First-principles data

NaBiO2 [C2/c], +1.5% uniaxial strain along [001], other dimensions held by MACE-MPA-0 (machine-learned potential) => elastic strain energy 1.362 meV per atom, σ_uniaxial (tensile > 0) 1.803 GPa
cuprite copper(I) oxide, -0.75% uniaxial strain along [001] by rigid-ion Morse (force field) => elastic strain energy -0.028 meV per atom, σ_uniaxial (tensile > 0) 0.090 GPa
SbP₄TaO₁₀ [Pc], -1% biaxial strain in the (010) plane by PBE => elastic strain energy 0.535 meV per atom, ⟨σ_∥⟩ (tension positive) -0.518 GPa
monoclinic tungsten(VI) oxide [P2₁/c], -1% uniaxial strain along [100] by PET-OMAD-S (machine-learned potential) => elastic strain energy 0.030 meV per atom, σ_uniaxial (tensile > 0) -0.292 GPa
MnWCoNi [Fmmm], +1.5% biaxial strain in the (001) plane by vdW-DF-cx (remark: doubtful: it includes the strain energy of another functional's geometry) => elastic strain energy -6.460 meV per atom
TiGeO₄ [Cmmm], +2% biaxial strain in the (100) plane, other dimensions held by PET-MAD-S 1.6 (machine-learned potential) => elastic strain energy 14.42 meV per atom, ⟨σ_∥⟩ (tension positive) 11.20 GPa
ZrTaW₄N₆ [P3m1], +1.5% biaxial strain in the (0001) plane, other dimensions held by PBEsol (remark: doubtful) => elastic strain energy 11.06 meV per atom
Ga2AlAs3 [P3m1], +2.4% biaxial strain in the (0001) plane by PET-OMAD-S+D3(BJ) (machine-learned potential) => elastic strain energy 11.79 meV per atom, ⟨σ_∥⟩ (tension positive) 3.420 GPa
tin(IV) sulfide [I4̄2d], +2.4% biaxial strain in the (001) plane by WC => elastic strain energy 0.080 meV per atom, ⟨σ_∥⟩ (tension positive) 0.085 GPa
AlN [F-43m], +0.8% uniaxial strain along [111] by MACE-MPA-0 (machine-learned potential) => elastic strain energy 0.821 meV per atom, σ_uniaxial (tensile > 0) 3.064 GPa
MgCuP [Pnma], +3% shear strain between [100] and [001] by LDA => elastic strain energy 2.507 meV per atom, τ 1.887 GPa
Li₄NbO₄ [I4/m], +3% biaxial strain in the (001) plane by PET-OMat-S (machine-learned potential) => elastic strain energy 7.256 meV per atom, ⟨σ_∥⟩ (tension positive) 3.857 GPa